DFT results

formula & symmetry & case & method & result & measured \\
\hline
θ-Al2O3 & C2/m & (001) surface, 10.9 Å film & r²SCAN+D4 & EA 3.4 eV & Al2O3 (phase not stated): electron affinity = 1.92 eV \\
V2YLaO8 & I-4m2, #119 & - & PBEsol & cell volume per atom 14 A^3/atom & - \\
B3 BeS & - & - & PBEsol & cell length a 4.841 Å; mass per unit volume 2.405 g/cc; average nearest-neighbor distance ⟨dNN⟩ 2.096 Å; mean nearest-neighbour (NN) distance of sulfur for a coordination number of 4 2.096 Å & a = 4.865 Å (sphalerite, 298 K), density = 2.36 g/cm³ (cubic, 298 K) \\
Nb3Hf2 & Fmmm, #69 & - & PBE & calculated bandgap energy 0.0 eV & - \\